Calculated properties

Pt2OS (P-4m2), (201) surface by r2SCAN (remark: may be polar) → specific surface energy 1.34 J/m²